Simulation summary

the gas-phase dissociative electron attachment e⁻ + CHClBrI → CClBrI⁻ + H; B2GP-PLYP-D3(BJ)//ωB97X-D3(BJ) (remark: not checked against measurements); E$_{th}$ (thermochemical, 0 K): 1.63 eV
vacant O site in amorphous In–Zn oxide (In:Zn = 1:3), 153-atom sample no. 1; HISS + transition-state theory with r2SCAN prefactors (remark: a learned potential made the glass; not checked against measurements); lg(D / cm² s⁻¹) at 100 °C, Fermi level at E$_{C}$, with trapping at charge 0: -18.0; lg(D / cm² s⁻¹) at 200 °C, Fermi level at E$_{C}$, with trapping at charge 0: -14.1; lg(D / cm² s⁻¹) at 300 °C, Fermi level at E$_{C}$, with trapping at charge 0: -11.5; lg(D / cm² s⁻¹) at 400 °C, Fermi level at E$_{C}$, with trapping at charge 0: -9.7
zinc-blende GaAs, vacancy-assisted diffusion of substitutional N on As sites, path: the lowest for long-range travel, charge +1; HSE06 (remark: a rival form or path lies close; the same calculation in r2SCAN missed its lab check); migration volume (positive if pressure raises the barrier): 9.4 Å^3; biaxial strain sensitivity of the activation energy for migration, (001) plane, tension positive, signed minimum over orientations: -78 meV/%; biaxial strain sensitivity of the activation energy for migration, (001) plane, tension positive, signed maximum over orientations: -2 meV/%; lower limit over orientations of the slope of hopping barrier versus tensile strain, uniaxial loading along [110]: -96 meV/%; largest (most positive) strain coefficient of the migration energy among orientations, under uniaxial tension along [110]: 53 meV/%
adsorbed CCHCHCHC on the Si termination of C49-TiSi$_{2}$(021) (indexed with a < c < b); optB88-vdW//rev-vdW-DF2 (remark: the same calculation in rev-vdW-DF2 missed its lab check); formation energy relative to CH$_{4}$(g) and H$_{2}$(g): 5.84 eV
deprotonation of [SnF(OH)$_{3}$(H$_{2}$O)$_{2}$] to [SnF(OH)$_{4}$(H$_{2}$O)]⁻ and H⁺ in aqueous solution; LC-ωPBE-D3(BJ)/SMD//B3LYP-D4 with no outer waters and a literature proton hydration energy (remark: the same calculation in ωB97M-V/SMD missed its lab check; the method's mean absolute error on like measurements is 4.1 log units); negative base-10 logarithm of the acid dissociation constant at 25 °C: 6.0
amorphous In-Ga-Zn oxide (In:Ga:Zn = 1:3:6), Ga atom (bonded to 4 O at 1.82 to 1.91 Å), defect-free, quenched sample 3; r2SCAN with semicore states (remark: such values missed their lab check; a learned potential made the glass); ⁷¹Ga C_Q: 15.6 MHz
the gas-phase dissociative electron attachment e⁻ + TaClBr2 → TaClBr + Br⁻; r2SCAN-D4//ωB97X-D3(BJ) (remark: not checked against measurements; a ground state's spin is unsure); E$_{th}$ (thermochemical, 0 K): 0.84 eV
a-InGaZnO$_{4}$ (low density, 5.24 g/cc), O atom (bonded to 1 In and 2 Ga; 2.62 Å from the defect) at an O vacancy holding one H (charge -1; as H on metal; the missing O was bonded to 1 In, 1 Ga and 1 Zn; nearest metals Ga at 1.8 Å, Zn at 2.1 Å, In at 2.3 Å, Zn at 2.9 Å and Zn at 3.2 Å); r2SCAN (remark: such values missed their lab check; a learned potential made the glass; it may ionize in a larger cell; metals trap two of the electrons, and in HSE06 such forms are almost never as stable as charge +1); ¹⁷O quadrupole coupling constant (C_Q): 5.83 MHz; electric field gradient asymmetry parameter: 0.43